Calculated properties

[PBE] wurtzite aluminum nitride (10-10) surface, 8.1 Å film: electron affinity (EA) = 3.12 eV [observed: AlN (wurtzite, P63mc): electron affinity = 1.9 eV (298 K)]
[LDA] CaCrF4 [I4/mcm, tetragonal], neutral chromium vacancy defect (Vac_Cr), 24-atom cell: total magnetization of the cell = 10 μB, maximum spin magnetic moment on a single atom = 3.942 μB
[PBEsol] ordered NiGe0.5Si0.5, (001) thin film, about 12 Å thick (on the ordered crystal's own axes), with Sn for the outermost Ge: electronic density of states near the Fermi level (within about 0.2 eV) = 0.426 states/eV per atom
[PW91] 3R-tungsten disulfide: calculated minimum direct energy gap = 1.928 eV [observed: smallest direct gap = 2.06 eV (3R, 77 K, A exciton transition energy, exciton binding not added)]
[LDA] NaSnP (11-20) surface [P63mc, hexagonal], 5.8 Å film: surface energy per unit area = 0.64 J/m2
[PBEsol] CoAg (110) surface [P4/nmm, tetragonal], 3.9 Å film (remark: doubtful): shortest interatomic distance d_min = 2.201 Å
[PBE] LiCuSn2 [P-3m1], (11-20) surface, 8.5 Å film: surface energy per unit area = 0.65 J/m2
[HSE06@PBE] InTe [P-6m2], sheet, 2 layers: electron affinity (EA) = 3.79 eV
[rev-vdW-DF2] ZrTiSe3Te [Pm], Al substituting for Ti, 1 in 4: electronic density of states near the Fermi level (within about 0.4 eV) = 0.302 states/eV per atom
[PBE+D3(BJ)] ilmenite-type zinc metastannate [R-3, rhombohedral], tin-site indium (In_Sn), 1 in 8: total magnetization of the cell = 0.993 μB, maximum spin magnetic moment on a single atom = 0.087 μB
[HSE06@PBE] MgCd2SeTe2 (11-20) surface [P3m1, trigonal], 6.7 Å film: calculated minimum direct energy gap = 2.509 eV
[r²SCAN] rutile GeO2 [P42/mnm], neutral Ge vacancy, 24-atom cell: total magnetization of the cell = 4 μB, maximum spin magnetic moment on a single atom = 0.499 μB